DFT results

harmonic transition-state theory on RPBE//rev-vdW-DF2 run on HCOOH* → HCO* + OH* step on acac-precovered Ir(211) (1.6 acac nm⁻²), 1.82 nm² cell, acac: acetylacetonate (remark: the layer rearranges into a lower form than its reference; the layer has a lower arrangement that the search missed; counts from the reactant's rearranged layer; the top may be too high, as its layer is in a higher form than the reactant's; the search may have missed a lower arrangement of the layer) finished: log10 of the forward rate constant in s⁻¹ (200 °C) = 3.3, log10 of the forward rate constant in s⁻¹ (300 °C) = 4.8, log10 of the forward rate constant in s⁻¹ (400 °C) = 5.8